Simulation summary

(010)-oriented K2Li2ThS4 surface (C2/m), 8.2 Å thick film by DFT (PBEsol) => valence band maximum below the vacuum level 4.25 eV